We ran r2SCAN molecular dynamics on the recoil ejection of GaF2 from the surface of rearranged form of amorphous InGaZnO4 with OH, then modified (added HF: 6.9 per nm²) (kick along the outward normal to the group GaF2 as a whole, which has 2 Ga-O bonds to the surface and whose Ga lies 1.08 Å below the highest atom, 1.16 nm² cell at 0 K, one trajectory after a recoil of 11.92 eV) (remark: a learned potential made the glass) and found that its force pulling the GaF2 back (at 151.3 fs) is 0.21 eV/Å.